Computed values

Crystal	Space group	Case	Theory	Binding energy of the lowest direct exciton [eV]	Energy of the lowest bright exciton [eV]	Refractive index at 589 nm with excitons
C8H14O4	P1	at 1 GPa	HSE06+BSE	3.928	5.937	1.679